First-principles data

## amorphous In-Ga-Zn oxide (In:Ga:Zn = 2:3:1), In atom (bonded to 5 O; 3.51 Å from the defect) at interstitial H (charge +1; as a hydroxyl; nearest metals Ga at 2.4 Å, Zn at 2.8 Å, In at 2.8 Å, In at 3.4 Å and In at 3.5 Å)
LAK on r2SCAN geometries results
remark: such values missed their lab check, which had only other elements; a learned potential made the glass
¹¹⁵In NMR quadrupolar coupling parameter C_Q: -152 MHz

## F atom transfer from adsorbed SiHF2 to the Si-terminated C54-TiSi2(111) surface, leaving SiHF*
RPBE//rev-vdW-DF2 results
activation energy from the adsorbed reactant: 0.35 eV

## an adlayer of PF3 on Ni(111), 0.85 nm² cell
rev-vdW-DF2 results
work function at an adsorbate density of 4.7 nm⁻²: 5.55 eV
mean Bader charge per adsorbate at 4.7 per nm²: 0.00 e
work function at an adsorbate density of 5.9 nm⁻²: 5.89 eV
mean Bader charge per adsorbate at 5.9 per nm²: -0.02 e

## gaseous TaCl3(OMe)⁻, singlet, anion of: trichloro(methoxo)tantalum
ωB97X-D3(BJ) results
shortest Ta–Cl bond length (central atom to ligand): 2.367 angstrom
longest center-to-ligand Ta–Cl distance: 2.394 angstrom
distance between Ta and O: 1.882 angstrom
smallest angle between two Ta–Cl bonds at the same Ta atom: 88 degrees
maximum Cl-Ta-Cl angle: 180 degrees
minimum Cl-Ta-O angle: 87 degrees

## clean (111) surface of rhodium, surface Rh atom (bonded to 9 Rh, and to N of the adsorbate; 0.1 Å above the adsorbate-free surface's top heavy atom; one of 2 alike) beside intact adsorbed N2H4, θ = 1.01 nm⁻²
r2SCAN+rVV10 results
minimum Rh–Rh bond length: 2.67 angstrom
largest bonded Rh–Rh distance: 2.72 angstrom
substrate–adsorbate bond distance d(Rh–N): 2.13 angstrom

## formation of MoONCl* and Cl* from MoONCl2* on the Mo/N-terminated β-Mo2N(001) slab
harmonic transition-state theory on RPBE//rev-vdW-DF2 results
lg(k_fwd/s⁻¹) at 200 °C: 11.4
lg(k_fwd/s⁻¹) at 300 °C: 11.6
lg(k_fwd/s⁻¹) at 400 °C: 11.8
base-10 logarithm of the per-site reverse rate constant in s⁻¹ at 300 °C and unit coverages: 9.7

## SiH3N(CH3)2 adsorbed on Si-terminated ZrSi2(021) (axes c < a < b)
rev-vdW-DF2 results
shortest N–Si bond length between adsorbate and surface: 1.97 angstrom
shortest bond from adsorbate Si to surface Si: 2.65 angstrom
shortest Si–Zr bond length between adsorbate and surface: 2.70 angstrom
shortest H–Zr bond length between adsorbate and surface: 1.99 angstrom
intramolecular C–N bond length of the adsorbed species: 1.49 angstrom
intramolecular N–Si bond length of the adsorbed species: 1.98 angstrom

## am-InGaZnO4, O atom (bonded to 3 In and 1 Zn; 3.21 Å from the defect) at an O vacancy (charge 0; the missing O was bonded to 2 In, 1 Ga and 1 Zn; nearest metals In at 2.0 Å, In at 2.1 Å, Ga at 2.4 Å, Zn at 2.4 Å and In at 3.2 Å)
HSE06 on r2SCAN geometries results
remark: such values missed their lab check; a learned potential made the glass
¹⁷O quadrupolar coupling constant C_Q: 1.42 MHz

## wurtzite-type GaN with magnesium substituted on 8.33% and hafnium on 8.33% of the cation sites, (0001) film, 0% biaxial strain, one Ga40Mg4Hf4N48 SQS
r2SCAN+rVV10 results
mean Born effective charge of gallium at right angles to the c axis: 2.66 e
average cc component of the Born effective charge tensor of Ga: 2.79 e
mean Born effective charge of magnesium at right angles to the c axis: 1.87 e
average cc component of the Born effective charge tensor of Mg: 2.08 e
mean Born effective charge of hafnium at right angles to the c axis: 3.50 e
average cc component of the Born effective charge tensor of Hf: 4.02 e

## [RuF3(OH)3]²⁻(aq), six-coordinate octahedral, total spin 1
B3LYP-D4/C-PCM with 12 explicit outer waters results
mean Ru–F bond distance: 2.006 angstrom
mean Ru–OH bond distance: 1.945 angstrom
number of hydrogen bonds donated to outer-sphere water molecules: 1
n_HB accepted from outer-shell waters: 8

## the gas-phase dissociative ionization e⁻ + Mo(CO)(PF3) → Mo(PF3)⁺ + CO + 2 e⁻
ωB97M-V//ωB97X-D3(BJ) results
remark: not checked against measurements; a ground state's spin is unsure
thermochemical threshold at 0 K: 7.73 eV

## otherwise hydrogen-terminated Si(001) 2x1 surface with non-rebonded SB-type steps, reaction GeH2(g) → GeH2* (addition to dangling bonds; the Ge atom bridges the two sites) at two neighbouring atoms of a step's edge (bare Si and bare Si), 4.73 nm² simulation cell
r2SCAN+rVV10 results
remark: not checked against measurements
reaction energy from separated reactants to product: -3.40 eV

## 3C-silicon carbide (F-43m), substitutional Cu impurity at the Si site, minimum-energy configuration at every charge state
HSE06 hybrid DFT results
remark: the spin is unsure; it may have changed its form; not checked against measurements
CTL (0/-1) from the valence band edge at +1% strain, [110] uniaxial loading, most favourable orientation: 1.276 eV

## CuF on Cu(111)
optB88-vdW//rev-vdW-DF2 results
remark: the same calculation in rev-vdW-DF2 missed its lab check
adsorption energy ΔE_ads (exothermic negative): -2.44 eV
formation energy relative to Cu(s), HF(g) and H2(g): 0.48 eV

## fcc-Ir(111)/rs-TiN(001)/fcc-Ir(111) with a 4-atomic-layer TiN film, stack listed bottom to top, 16:11:16 surface unit cells, maximum strain 2.4%, twist between close-packed rows of successive crystals 4° then 4°, leads aligned
GGA-PBEsol results
remark: the same calculation in r2SCAN missed its lab check; an idealized interface; a lower structure may exist
adhesion strength as work of adhesion, TiN to overlying Ir: 2.11 J/m2

## (2×2) phase of fcc-site O on Ir(111) at 1/4 ML coverage, Si atom (bonded to 2 H and 2 Cl) of intact adsorbed SiH2Cl2, θ = 0.98 nm⁻²
r2SCAN ΔSCF on r2SCAN+rVV10 geometries results
remark: not checked against measurements; at best metastable, as a reacted form is lower
work-function-corrected Si 2p3/2 BE shift (adsorbate-free surface Φ added) relative to Si coordinated by 2 H and 2 Cl in gas-phase SiH2Cl2: -1.51 eV
initial-state Si 2p3/2 binding-energy shift vs. Si bound to 2 H and 2 Cl in SiH2Cl2(g), with the adsorbate-free surface's work function added: 1.43 eV
final-state (screening) part of the Si 2p3/2 shift (relative to Si bonded to 2 H and 2 Cl in gaseous SiH2Cl2, after adding the adsorbate-free surface's work function): -2.94 eV

## the reaction CH2CCHC(CH2)O* + O* → CH2C(O)CHCCH* + OH* on Mo(110)
harmonic transition-state theory on optB88-vdW//rev-vdW-DF2 results
remark: the same calculation in rev-vdW-DF2 missed its lab check on barriers; a lower minimum lies just before the saddle
log10 of the forward rate constant in site⁻¹ s⁻¹ at 200 °C and unit coverages: 0.5
log10 of the forward rate constant in site⁻¹ s⁻¹ at 300 °C and unit coverages: 2.7
log10 of the forward rate constant in site⁻¹ s⁻¹ at 400 °C and unit coverages: 4.3

## gaseous Al(hfac)3, hfac: hexafluoroacetylacetonato
PBE0-D3(BJ) results
Al-O bond length (central atom to ligand): 1.881 angstrom
IAO partial charge of the central Al atom: 1.32 e
Q_Bader of the central Al: 2.60 e

## amorphous In-Ga oxide (In:Ga = 1:5), O atom (bonded to 1 In and 2 Ga; 3.17 Å from the defect) at interstitial H (charge +1; as a hydroxyl; nearest metals Ga at 2.5 Å, Ga at 2.5 Å, Ga at 2.7 Å, Ga at 2.8 Å and Ga at 3.1 Å)
r2SCAN meta-GGA results
remark: not checked against measurements; a learned potential made the glass; without the cell's charged background, about 0.2 eV higher per unit of positive charge; with the core hole its sign may differ
O 1s binding energy shift in the initial-state approximation, relative to the O mean in the pristine film: -0.17 eV
O 1s BE shift (initial state only, same atom, defective minus pristine): 0.08 eV

## a-SiO2 (4.1 Si-CH3/nm²), F atom (bonded to Si of the surface) of reacted BF3 (split into CH3BF2 (with CH3 from the slab, with no bond to the surface) and F (on Si)), θ = 0.69 nm⁻²
PBEsol ΔSCF on r2SCAN+rVV10 geometries results
remark: not checked against measurements; one small patch, and a learned potential made the glass; other products may be lower
F 1s XPS chemical shift referenced to the F atom bonded to B in the free BF3 molecule: -3.18 eV

## zinc-blende gallium phosphide, substitutional O impurity at the P site, charge state +1, free-carrier scattering neglected, defect concentration 1 × 10²⁰ cm⁻³
PBEsol (partly with r2SCAN force constants) + T-matrix and Boltzmann transport results
remark: the same calculation in r2SCAN missed its lab check on dopants that give free carriers; the defect's scattering is probably a little low; rough, as an atom is too loosely held to be harmonic
average phonon-defect scattering rate at 0.5 THz: 0.19 ns⁻¹
average phonon-defect scattering rate at 1 THz: 12 ns⁻¹
average phonon-defect scattering rate at 1.5 THz: 81 ns⁻¹
average phonon-defect scattering rate at 2 THz: 19 ns⁻¹
average phonon-defect scattering rate at 3 THz: 50 ns⁻¹

## substitutional Co on Si sites at the Σ11 (113)[1-10] STGB in fluorite CoSi2, solute concentration per unit boundary area: 1.07 nm⁻²
GGA-PBEsol results
remark: not checked against measurements
segregation energy at the most favorable site relative to the corresponding bulk CoSi2 site, negative if segregating: -1.23 eV

## TiN (Fm-3m), He trapped at a vacancy of Ti, He next to 6 N
RPBE on rescaled r2SCAN geometries results
remark: not checked against measurements
binding energy of interstitial helium to the vacancy excluding ZPE (positive for attraction): 3.78 eV
energy released when the vacancy captures an interstitial He atom (positive if exothermic, with r²SCAN zero-point correction): 3.82 eV

## gaseous [InH3]2, name: indium trihydride dimer
r2SCAN-D4//ωB97X-D3(BJ) results
remark: not checked against measurements
VIE: 9.97 eV
IE_ad (cation made up of loosely associated fragments): 7.79 eV
adiabatic electron affinity (rearranged anion): 1.03 eV
vertical photodetachment energy of the anion in its rearranged form: 3.11 eV

## zinc-blende aluminum arsenide, substitutional Zn impurity at the Al site, charge state -1, free-carrier scattering neglected, defect concentration 1 × 10²⁰ cm⁻³
r2SCAN + T-matrix and Boltzmann transport results
remark: this method missed its lab check on dopants that give free carriers
average phonon-defect scattering rate at 0.5 THz due to the mass difference only: 0.0042 ns⁻¹
average phonon-defect scattering rate at 1 THz due to the mass difference only: 0.081 ns⁻¹
average phonon-defect scattering rate at 1.5 THz due to the mass difference only: 0.58 ns⁻¹
average phonon-defect scattering rate at 2 THz due to the mass difference only: 3.5 ns⁻¹
average phonon-defect scattering rate at 3 THz due to the mass difference only: 20 ns⁻¹
average phonon-defect scattering rate at 4 THz due to the mass difference only: 12 ns⁻¹

## adsorbed bismuth cluster of 2 atoms on the clean Ta-terminated θ-TaN(0001) surface, lowest-energy structure found, unreacted with the surface
RPBE results
remark: the same calculation in r2SCAN+rVV10 missed its lab check
average adatom–adatom binding energy per atom of the cluster, isolated-adatom reference (positive = attractive): -0.19 eV
energy required to detach a single atom from the cluster onto the bare surface as an isolated adatom: -0.39 eV
energy released per atom on forming the adsorbed cluster from free gas-phase atoms (positive if exothermic): 3.86 eV

## wurtzite gallium nitride, substitutional Ru impurity at the Ga site, μ_tot(q = 0) = 3 μB, μ_tot(q = -1) = 4 μB, q = 0 in a metastable atomic configuration
HSE06 hybrid DFT results
remark: a lower electronic state was found; the spin is unsure; such values missed their lab check
PL band width W(0 K) for hole capture by the -1 state: 0.34 eV

## isolated neutral Al–Hg diatomic system, lowest state identified, atoms colliding head-on, vs. initial relative kinetic energy
scalar-relativistic ωB97M-V results
remark: not checked against measurements
r_min(E = 1 eV): 2.110 angstrom
r_min(E = 3 eV): 1.898 angstrom
r_min(E = 10 eV): 1.618 angstrom
r_min(E = 30 eV): 1.345 angstrom
r_min(E = 100 eV): 1.060 angstrom
r_min(E = 300 eV): 0.815 angstrom

## cleavage of oxygen from surface-bound HCO, with CH and O both staying adsorbed, on Mo3Si(110) terminated by silicon
rev-vdW-DF2 results
remark: not checked against measurements
Δ_rE for separately adsorbed species: -0.87 eV

## SrTiO3 in the perovskite structure with 2 La and 2 Sc substituting for Sr and Ti, respectively, per 8 f.u., one quasi-random cell, stress-free, space group Cc, pseudocubic axes a ≤ b ≤ c, single domain at 0 K and fixed strain
DFT-LDA results
remark: the same calculation in r2SCAN+rVV10 missed its lab check; the cell is polar, so this may be a frozen ferroelectric's response; its symmetry isn't settled; omits the quantum motion that keeps real SrTiO3 non-polar
orientationally averaged static dielectric constant: 86.4
ε_s along a: 80.3
static dielectric tensor component ε_bb: 80.3
static dielectric constant along c: 98.5

## amorphous phase of In-Ga-Zn-O with 2:2:1 cation stoichiometry, O atom (bonded to 2 In, 1 Ga and 1 Zn; 3.15 Å from the defect) at interstitial H (charge -1; as a hydroxyl; nearest metals Zn at 2.5 Å, In at 2.7 Å, In at 2.8 Å, Ga at 2.9 Å and Zn at 2.9 Å)
HSE06 on r2SCAN geometries results
remark: such values missed their lab check; a learned potential made the glass; it may ionize in a larger cell; metals trap two of the electrons, and in HSE06 such forms are almost never as stable as charge +1; includes a lasting rearrangement of the glass
¹⁷O quadrupolar coupling constant C_Q: 1.15 MHz

## aqueous cleavage of the Hf-N bond of Hf(NH2)3-NHHf(NH2)3 (a cluster model of a nitrogen-rich nitride of Hf) by H3PO4, microsolvated by 3 extra waters, 1 mol/L etchant, metal binds the entering ligand first
B3LYP-D4/C-PCM results
remark: this method missed its lab check; another path, with a much lower barrier, may be taken instead; the metal has fewer neighbors than in many solids, so may react far more easily than its film; the metal may hold too few waters; ωB97M-V's barriers on metals are below measured ones; forms with a further bridge, which can be much lower, were left out
free energy difference at 25 °C between the two points that fix the ωB97M-V barrier (upper minus lower): 74.9 kJ mol⁻¹